Calculated properties

SbS2 (#4)
functional: AMSET without the carriers' screening of phonons (r2SCAN's bands fitted to HSE06's, with spin-orbit coupling)
AMSET-calculated electron mobility μe at 600 K: 16 cm2/V·s
(S²σ)_max (n-type, T = 600 K, AMSET): 14.6 μW/(cm K²)
thermoelectric power from AMSET for 10¹⁹ electrons/cm³ at 600 K: -426 μV K⁻¹
maximum figure of merit zT under electron doping at 600 K using an assumed lattice thermal conductivity: 0.60
electron drift mobility along the second-best axis at T = 600 K from AMSET: 10 cm2/V·s
1/τ_POP (electrons, pure crystal, 600 K): 189.2 per ps